DFT results

crystal, symmetry, theory, result
PmAg3Te3, R-3, "py-sc-fermi, on r2SCAN's energies with HSE06's band edges", log₁₀ of the number of donor atoms incorporated in the lattice per cubic centimeter 20.2
BiIn3S6, P21/m, "py-sc-fermi, on r2SCAN+rVV10's energies with HSE06's band edges", log₁₀ of the number of donor atoms incorporated in the lattice per cubic centimeter 19.7; log10 of the free electron concentration in cm⁻³ at 300 K 9.6; EC − EF at 300 K 0.58 eV
cubic Be3ZnTe4, P-43m, "py-sc-fermi, on r2SCAN's energies with HSE06's band edges", log₁₀ of the number of donor atoms incorporated in the lattice per cubic centimeter 18.5